Simulation summary

Compound & Case & Functional & Remark & Quadrupole coupling constant C_Q of ¹¹⁵In [MHz] \\
\hline
low-density amorphous InGaZnO$_4$ (5.24 g/cm³) & In atom (bonded to 5 O at 2.06 to 2.20 Å), undefected host, quenched structure no. 6 & LAK on r²SCAN geometries & such values missed their lab check, which had only other elements; a learned potential made the glass & -90 \\